Simulation summary

At the the RPA on a reaction (on r2SCAN's orbitals) level, Zr2Si in I4/mcm shows an energy released by reactive uptake of H₂ in the random-phase approximation of 1.52 eV per molecule.